First-principles data

## Pb5Hg2S4Se3 (R3m, #160)
HISS results
average electron effective mass: 0.20 m_0

## K4AuICl2 (P2/m)
rev-vdW-DF2 results
remark: doubtful
average electron effective mass: 0.57 m_0

## Mg2Cd2SeTe3 (R3m, #160)
HSE06 results
average electron effective mass: 0.15 m_0

## In2RbCsI6 (Cm, #8)
TASK results
remark: doubtful
average electron effective mass: 1.99 m_0

## Ba2GaBiO6 (Fm-3m)
HSE06 results
average electron effective mass: 0.11 m_0

## IrHfLiSi (F-43m, #216)
LDA results
average electron effective mass: 0.47 m_0

## ScK2BO4 (I-4, #82)
optPBE-vdW results
average electron effective mass: 0.50 m_0

## Pb2Cd3STe4 (R3m)
rev-vdW-DF2 results
average electron effective mass: 0.18 m_0

## GaAl2BAs4 (Amm2)
AK13 results
average electron effective mass: 0.20 m_0

## AlNaS2 (I-4m2, #119)
revTPSS results
average electron effective mass: 0.27 m_0

## SrHSI (P6_3mc, #186)
TPSS results
remark: doubtful
average electron effective mass: 0.65 m_0

## Cs2HgIBr3 (Immm)
PBEsol results
average electron effective mass: 0.53 m_0

## CsK2AgO2 (I4/mmm)
PBEsol+D3 results
average electron effective mass: 0.85 m_0

## Cs2K2Mg4Sb3As (I4mm)
r²SCAN results
average electron effective mass: 0.19 m_0

## Mo2W2Te7Se (Pm, #6)
r²SCAN+rVV10 results
average electron effective mass: 0.88 m_0

## SnLa2BaO6 (R3, #146)
r²SCAN+rVV10 results
average electron effective mass: 0.52 m_0